Simulation summary

TASK run on regular Si-Si bond with added 2 H near the interface of nitrided SiO2 on Si(001), d_int = 1.2 Å (in Si, from interface #1) (remark: one site in one model; one charge is only metastable; the same calculation in HSE06 missed its lab check) finished: +2/0 trap level above the silicon valence band edge = -0.58 eV, +1/0 trap level above the silicon valence band edge = -1.51 eV